[DFT (LDA)] (010)-oriented Fe₃Mn surface (C2/m, no. 12), 4.8 Å film (remark: doubtful): mean nearest-neighbour distance = 2.274 Å, slab thickness between the outermost nuclei = 3.291 Å, min. internuclear distance = 2.257 Å
[DFT-PBE] Hf2Ge (I4/mcm), neutral Ge vacancy, 24-atom cell, Ge-rich: E_f = 3.16 eV
[PBE+D3(BJ)] CuInS2 (P3m1), (11-20) surface, 5.9 Å film: ionisation energy = 5.03 eV; vs expt.: CuInS2 (I-42d): ionisation energy 5.05 eV
[DFT-PBE] (112̄0)-oriented Zn₂SeS surface (P3m1, no. 156), 3.9 Å film (remark: doubtful: it includes the strain energy of another functional's geometry): surface energy = 0.35 J m⁻²
[DFT-PBEsol] (112̄0)-oriented WVZrC₂ surface (R3m, no. 160), 6.2 Å film: surface energy = 3.13 J m⁻²
[DFT-PBEsol] Li2TaNbO6 (R3), Ti substituting for Nb, 1 in 4: a-axis lattice constant = 5.182 Å, lattice parameter c = 14.16 Å, avg. dopant–NN distance (6 neighbors) = 1.977 Å, volumetric strain based on volume per atom = -0.885 %
[DFT (LDA)] 2H-PbI₂, ultrathin sheet, 2 layers: direction-averaged hole mass mh (harmonic mean) = 1.602 mₑ
[DFT (r2SCAN)] (010)-oriented SnSiO₄ surface (Cmmm, no. 65), 9.8 Å film: EA = 5.64 eV
[RPBE] AlMoNbC (P6̄m2, no. 187): density of states N(E) averaged over approximately EF ± 0.4 eV = 0.482 states/eV per atom
[optB88-vdW] WSTe (Pm, no. 6): density of states N(E) averaged over approximately EF ± 0.4 eV = 0.299 states/eV per atom
[DFT (r2SCAN)] (110)-oriented FeB surface (I4₁/amd, no. 141), 4.1 Å film: net magnetic moment μ = 0.98 μB per atom
[DFT (LDA)] Cd₃ZnO₄ (P4̄3m, no. 215): cell volume per atom = 14.5 Å³/atom